{"compound": "ordered Ba₀.₅Sr₀.₂₅Ca₀.₂₅S", "space_group": "P2/m", "system": "+1.5% axial strain in the [100] direction", "method": "PET-OMAD-S (machine-learned potential)", "remark": "without LO-TO splitting", "top optical phonon [cm-1]": 243}